When Nb₂PtRh₅ (space group P4/mmm) (well-separated dopants) is calculated with r2SCAN, the E(pair) − E(isolated defects) is 0.098 eV. When the (110) surface of BaGeAs2 (space group I-42d) (15.8 Å film) is calculated with PBEsol, the surface energy per unit area is 0.46 J/m2. When Cr on the Sn site (Cr_{Sn}) in Sr2PbO4-type dicadmium stannate (on 1 of 4 sublattice sites) is calculated with PBEsol+U, the net spin magnetization integrated over the cell is 2 μB and the largest on-site spin moment is 2.161 μB. When Sb on the Ge site (Sb_{Ge}) in Na₂CdGeSe₄ (space group I4̄) (on 1 of 4 sublattice sites) is calculated with DD-r²SCANH (remark: doubtful), the calculated largest spacing between adjacent energy levels near the Fermi level is 1.196 eV. When a film, in (001) orientation, of Mn₂Zn₅ (t_film ≈ 10 Å, surface ∥ parent {11-23}_hex) is calculated with LDA (remark: not the ground state), the calculated bandgap is 0.00 eV. We ran HSE06 on the (10-10) surface of La3IrNi2Zn3 (space group P-62m) (6.2 Å film) and found that its N(E) within ~0.2 eV of EF is 0.588 states/eV per atom. We ran r2SCAN on ordered LaGa₀.₅Al₂.₅ (space group Amm2) and found that its lattice constant a is 4.541 angstrom, its b is 6.700 angstrom and its lattice parameter c is 11.71 angstrom. When a neutral W vacancy in WRu2Zn (space group Fm-3m) (32-atom cell) is calculated with HSE12s, the N(E) within ~0.4 eV of EF is 0.346 states/eV per atom. When RbICl₆ (space group Cm) is calculated with PBEsol, the lattice constant a is 23.84 angstrom, the b is 7.854 angstrom and the lattice parameter c is 13.57 angstrom. When the (010) face of V₄W₅ (space group C2/m) (film 8.6 angstroms in thickness) is calculated with r2SCAN, the mean distance to the closest neighbouring atom is 2.596 angstrom, the extent of the slab's atomic coordinates along the surface normal is 6.426 angstrom and the smallest interatomic separation is 2.578 angstrom. When the (100) face of Zr₄N₃ (space group I4/mmm) (film 11.4 angstroms in thickness) is calculated with HSEsol (remark: doubtful: it includes the strain energy of another functional's geometry), the surface energy per unit area is 1.75 J/m2. We ran GW (G0W0@r²SCAN) on a sheet of As2Se3 (space group P-3m1) (3 layers) and found that its calculated bandgap is 0.94 eV. As measured, bulk As2Se3 (amorphous) has an optical gap of 1.77 eV. When the (110) surface of WNi2 (space group Immm) (8.5 Å film) is calculated with WC, the WF is 4.90 eV. When a neutral vacant Sn site (Va_{Sn}) in Pd₄Cu₃Sn₂ (space group C2/m) (supercell size: 36 atoms, reference: pure elements) is calculated with SevenNet-0 (machine-learned potential), the formation energy E_f is 2.03 eV. When a 2D sheet of PtNiS₄ (space group P2/m) (thickness 1 layer) is calculated with HSE06+D3(BJ), the E_vac − E_VBM is 6.59 eV. When the (100) surface of LaCu2GaSn (space group P4/nmm) (10.9 Å film) is calculated with HISS, the calculated bandgap is 0.00 eV. When Hf2AgAuCu8 (space group P-4m2) is calculated with PBEsol, the volume is 13.4 Å3/atom. We ran PBEsol on VNbO₄ (space group C2/m) and found that its volume is 12.4 Å3/atom. When In substituting for B in Mg3BN3 (space group P4/mmm) (1 in 8) is calculated with r2SCAN, the lattice constant a is 3.084 angstrom, the lattice parameter c is 8.071 angstrom, the average nearest-neighbor distance at the 2-coordinate dopant site is 1.922 angstrom and the ΔV_atom/V_atom is 2.826 %. When neutral Zn on the Au site (Zn_{Au}) in Zr₂AuZn (space group P4/mmm) (supercell size: 32 atoms, reference: pure elements) is calculated with r2SCAN, the formation energy E_f is 0.47 eV. We ran OFR2 on Hf₄Bi₅Sb₃ (space group Fmm2) and found that its ΔEf is -0.20 eV per atom. We ran r²SCAN+D3(BJ) on C on the S site (C_{S}) in tungstenite (tungsten(IV) sulfide) (space group P6₃/mmc) (on 1 of 16 sublattice sites) and found that its ΔE_sub is 3.86 eV. When Si on the P site (Si_{P}) in In₄NPAs₂ (space group Pmm2) (on 1 of 4 sublattice sites) is calculated with HSE06, the calculated HOMO-LUMO energy gap ΔEHL is 0.000 eV. We ran HSE06 on the (110) face of MgHfZn₂ (space group Fm3̄m) (film 4.6 angstroms in thickness) (remark: doubtful: it includes the strain energy of another functional's geometry) and found that its surface energy per unit area is 1.15 J/m2.